## LaCoInGaBi [Pmmm], 1 + 1 superlattice
PBEsol results
volume: 23.3 A^3/atom

## orthorhombic indium monosulfide (InS) [Pnnm]
vdW-DF3-opt1 results
remark: doubtful: it relaxed to a cell whose proportions differ from the given one's by over 8%
ΔHf: -0.63 eV per atom
expt.: formation enthalpy -138.1 kJ/mol (298.15 K)

## orthorhombic Mg₂Zn₂S₂SeTe [Pmm2], SL with (m, n) = (1, 1)
r2SCAN results
direction-averaged hole mass mh (harmonic mean): 0.627 m_e

## tetragonal calcium peroxide (CaO₂) [I4/mmm]
HSE06 results
remark: doubtful: two programs disagree under PBEsol
average nearest-neighbor distance: 1.801 Å

## TaNbCSe₂, sheet
HSE12s results
remark: doubtful
WF: 5.23 eV

## tetragonal TaNi₃Al₂ [P4/mmm]
r2SCAN results
calculated electronic band gap: 0.00 eV

## trigonal Pd₂Pt₂SiGe [P3m1], SL with (m, n) = (1, 1)
OFR2 results
density of states within about 0.4 eV of the Fermi energy: 0.310 states/eV per atom

## MnP-type iridium monosilicide [Pnma]
SG4 results
density of states within about 0.4 eV of the Fermi energy: 0.359 states/eV per atom

## monoclinic BaSr₂TeS₂ [Cc]
HSE06 results
average bond length from S to its 6 closest atoms: 3.152 Å

## fergusonite yttrium niobate
r2SCAN results
direction-averaged hole mass mh (harmonic mean): 1.815 m_e

## PbCu2O3 [Pmmn]
SevenNet-l3i5 (machine-learned potential) results
Debye temperature derived from elastic moduli: 203.2 K

## tetragonal Ca₂CuZn₄Ge₃ [P4̄m2]
LDA results
ΔHf: -0.37 eV per atom